crystal & space group & system & method & remark & result \\
\hline
orthorhombic Mo4 Nb3 Ta1 & Pmmm & - & HISS & - & volume per atom 16 Å3/atom \\
tetragonal Mg1 Ti2 Zn1 & P4mm & - & PBEsol & doubtful & ρ(300 K) 82 uOhm cm \\
monoclinic Ag3 Bi1 Te4 & C2/m & - & MACE-MPA-0 (machine-learned potential) & - & volume per atom 28 Å3/atom \\
MgZrZnSn & Pmmm & - & PBEsol & - & volume per atom 19 Å3/atom \\
monoclinic Ga3 Ge1 Mg6 Si2 & C2 & - & PBEsol & - & longitudinal wave velocity of the polycrystalline aggregate 5.253 km s⁻¹; S-wave velocity of the polycrystalline material 2.823 km s⁻¹; Debye temperature from elastic wave velocities 350.3 K \\
monoclinic Al2 Ga2 Se1 Te5 & Cm & - & r2SCAN+D3(BJ) & - & heat of formation -0.5 eV/atom \\
orthorhombic Cu1 Rh1 Ru1 Ta1 & Pmmm & - & r2SCAN & - & calculated energy gap 0.0 eV \\
half-Heusler ZrPtSn & - & -3% strain applied along the [001] axis & PET-OMAD-S (machine-learned potential) & without LO-TO splitting & maximum zone-center phonon frequency (no LO-TO splitting) 206 cm^-1 \\